Simulation summary

compound  symmetry  system  functional  remark  substitution energy E$_{sub}$ [eV]
NaSbZn  P4/nmm  Ga substitutional on Zn (GaZn), 1 of 8 replaced  r²SCAN  -  0.35
MgS  P63mc  Cu substituting for Mg (site 1 of 2), 1 in 16  LDA  doubtful: it includes the strain energy of another functional's geometry  3.49
As$_{3}$In$_{4}$P  R3m  Se substitutional on As (SeAs) (site 1 of 3), 1 of 12 replaced  PBE  doubtful: it includes the strain energy of another functional's geometry  -0.22
Al$_{4}$SSe$_{2}$Te  P3m1  I substitutional on Se (ISe) (site 1 of 2), 1 of 8 replaced  LDA  doubtful: it includes the strain energy of another functional's geometry  1.04
GeSn  P3m1  Pb substitutional on Sn (PbSn), 1 of 18 replaced  r²SCAN  -  0.43
GeO$_{8}$SiSn$_{2}$  Cmmm  Al substitutional on Sn (AlSn), 1 of 4 replaced  PBEsol  -  -2.23
Mg$_{4}$SeTe$_{3}$  P$\bar{4}$m2  Cl substitutional on Se (ClSe), 1 of 4 replaced  r²SCAN  -  1.49
Al$_{2}$AsSb  R3m  Cd substitutional on Al (CdAl) (next to 3 As and 1 Sb), 1 of 14 replaced  AM05  doubtful: it includes the strain energy of another functional's geometry  0.74
HfS$_{4}$Ti  Pc  Cl substitutional on S (ClS) (site 4 of 4), 1 of 16 replaced  optB88-vdW  doubtful: it includes the strain energy of another functional's geometry  -0.42
HfP$_{2}$Sr  R$\bar{3}$m  Y substitutional on Sr (YSr), 1 of 7 replaced  r²SCAN  -  -0.81
AlSb  F$\bar{4}$3m  Sn substitutional on Sb (SnSb), 1 of 16 replaced  revTPSS  doubtful: it includes the strain energy of another functional's geometry  1.12
CInZr$_{2}$ MAX phase  P6$_{3}$/mmc  N substitutional on C (NC), 1 of 8 replaced  SevenNet-l3i5 (machine-learned potential)  -  -1.51
AsGa$_{2}$In$_{2}$P$_{3}$  R3m  Si substitutional on P (SiP) (next to 3 Ga and 1 In), 1 of 12 replaced  PBEsol  -  1.32
HgMgSe$_{4}$Zn$_{2}$  Pmm2  S substitutional on Se (SSe) (next to 2 Hg and 2 Zn), 1 of 16 replaced  PBE+D3(BJ)  doubtful: it includes the strain energy of another functional's geometry  -0.29
MoP  P3m1  Se substituting for P, 1 in 18  AM05  doubtful: it includes the strain energy of another functional's geometry  1.53
Al$_{2}$AsP  R3m  Zn substitutional on Al (ZnAl) (next to 1 As and 3 P), +4.5% biaxial strain in the (0001) plane (cubic {111}), 1 in 14 substituted  PBE  doubtful: it includes the strain energy of another functional's geometry  1.38
Al$_{4}$As$_{3}$Sb  P$\bar{4}$3m  Sn substitutional on Sb (SnSb), 1 of 4 replaced  LDA  doubtful: it includes the strain energy of another functional's geometry  1.51
sinoite (N$_{2}$OSi$_{2}$)  -  Ge substitutional on N (GeN), 1 of 16 replaced  PET-OMat-S+D3(BJ) (machine-learned potential)  -  6.58
Ge$_{8}$Si$_{7}$Sn  P1  As substitutional on Ge (AsGe) (site 8 of 8), 1 of 16 replaced  r²SCAN  doubtful: it includes the strain energy of another functional's geometry  0.60
Be2Al3GaO8  Pm  Cd substituting for Al (site 2 of 3), 1 in 9  PBE  -  7.33
CHfNTi  P4mm  P substitutional on N (PN) (next to 1 Hf and 5 Ti), 1 of 8 replaced  r²SCAN  doubtful  3.00
GeSeSn$_{2}$Te$_{2}$  P3m1  S substitutional on Te (STe) (6-fold site), 1 of 8 replaced  LDA  -  -0.39
wurtzite GeSi  P6$_{3}$mc  S substitutional on Ge (SGe), 1 of 18 replaced  optB88-vdW  doubtful: it includes the strain energy of another functional's geometry  1.12
NiSSb  P2$_{1}$3  Cu substitutional on Ni (CuNi), 1 of 8 replaced  PET-OMat-S (machine-learned potential)  -  0.70